DFT results

B-Nb2O5, interstitial Au atom by DFT (r2SCAN) -> gold Bader net charge at a total defect charge of +5 1.73 e, gold Bader net charge at a total defect charge of +3 1.21 e, gold Bader net charge at a total defect charge of +1 0.55 e
an extra N atom in amorphous Ta4N, mean over cells by DFT (r2SCAN) (remark: not checked against measurements; a learned potential made the glass) -> ZPE contribution to the solution energy at the most stable site, referenced to N2 molecules in the gas phase 0.02 eV
2H-MoSe2 (P63/mmc), Ba on Mo's site by r²SCAN+rVV10 with HSE06 band edges -> double acceptor level (-2/-1) above E_v 0.88 eV, double acceptor level (-2/-1) below E_c 0.51 eV
a-GaZnO (Ga:Zn = 1:1), Ga atom (bonded to 4 O; 2.82 Å from the defect) at an O vacancy holding one H (charge +1; as H on metal; the missing O was bonded to 2 Ga and 1 Zn; nearest metals Ga at 1.8 Å, Zn at 2.0 Å, Ga at 2.8 Å, Ga at 3.5 Å and Ga at 3.6 Å) by DFT (r2SCAN) (remark: not checked against measurements; a learned potential made the glass; without the cell's charged background, about 0.2 eV higher per unit of positive charge; with the core hole its sign may differ) -> Ga 1s XPS binding energy shift (initial-state approximation) referenced to the mean of all Ga sites in the defect-free film 0.72 eV, initial-state Ga 1s core-level binding energy shift relative to the same atom in the defect-free structure 0.30 eV
clean copper (100) surface, ordered monolayer of the thiol C6H5F9S (R-SH → RS* + ½ H2, R = 1H,1H,2H,2H-perfluorohexyl), surface density 3.16 molecules per nm², 1 in each cell by rev-vdW-DF2 (remark: without the metal adatoms that real thiolates bind) -> tail gauche bond count 0 per cell, average number of bonds to the surface 4 per molecule, mean S_ads–Cu_surf bond length 2.37 Å
formation of acac* and Si(CH3)3* from Si(CH3)3(OC(CH3)(CHC(CH3)(O)))* on the (111) surface of platinum, acac: acetylacetonate by harmonic transition-state theory on rev-vdW-DF2 (remark: this method missed its lab check on barriers) -> log10(k_f/s⁻¹) at 200 °C -1.3, log10(k_f/s⁻¹) at 300 °C 0.9, log10(k_f/s⁻¹) at 400 °C 2.5, log10(k_rev/s⁻¹) at 300 °C, per site at unit coverages 0.9, log10 of the reactive sticking coefficient at 300 °C -3.6
sphalerite-type CdTe, Ta-for-Cd substitution, total magnetization (μB): 1 for q = +2, 2 for q = +1 by DFT (r2SCAN) (remark: such barriers missed their lab check, and real ones can be far lower) -> classical electron trapping barrier from configuration-coordinate potential energy curves, defect charge +2 before capture 0.46 eV, Marcus-theory energy barrier to electron capture, initial charge +2 0.51 eV, ΔE_b for hole capture, q = +1 (classical, from potential energy curves along the configuration coordinate) 0.01 eV, activation barrier for capture of a hole at charge +1, Marcus model 0.01 eV
GaP (F-43m), Ni on Ga's site at the P core of the perfect 60° dislocation, Burgers vector 1/2⟨110⟩, line along ⟨110⟩, glide plane (111), core structure: glide set, with a 5/7 ring and a single period, one defect per 15.4 Å of line by DFT (r2SCAN) -> d_NN(Ni), bulk, q = -1 2.27 Å, Löwdin partial charge of Ni in the bulk for the -1 charge state 0.83 e, local magnetic moment of Ni in the bulk host, charge state -1 (Hirshfeld partitioning) 1.23 Bohr magnetons
Ru(0001), with a full layer of H in fcc hollows, C atom (in a molecule with no bond to the surface; bonded to 3 H and C; one of 2 alike) of intact adsorbed SiMe3(NEt2), coverage 0.99 per nm² by RPBE ΔSCF on r²SCAN+rVV10 geometries (remark: its lab check passed, but had no case like this; at best metastable, as a reacted form is lower) -> C 1s binding energy (referenced to the Fermi level, calibrated to one measured line) 284.22 eV
zinc-blende InP (F-43m), Pd on In's site, net spin 2 μB at charge -1 and 1 μB at charge -2 by HISS (remark: the spin is unsure; from an extrapolated curve; such barriers missed their lab check, and real ones can be far lower) -> classical electron trapping barrier from configuration-coordinate potential energy curves, defect charge -1 before capture 0.03 eV, ΔE_b for hole capture, q = -2 (classical, from potential energy curves along the configuration coordinate) 2.19 eV
the reaction RhCp(CO)2* → Rh(CO)2* + (Cp)* on Rh(211) precovered with 11.2 H per nm², 1.78 nm² cell by r²SCAN+rVV10//rev-vdW-DF2 (remark: the same calculation in rev-vdW-DF2 missed its lab check on clean surfaces' barriers; only an estimate, as no saddle converged; the slab's lower magnetic state isn't used; the clean surface's value is doubtful) -> transition-state energy relative to that on the clean surface, both referenced to the gas phase 1.48 eV
H-decorated O vacancy near the interface of amorphous Al2O3 on amorphous SiO2, depth in a-Al2O3 = 1.2 Å, relative to interface 2 by HISS (remark: one site in one model; the passivant doesn't stay bonded at the defect; includes a wider rearrangement of the stack; an unsure charge correction; the same calculation in HSE06 missed its lab check) -> defect level (+3/+1) above E_V of a-Al2O3 2.99 eV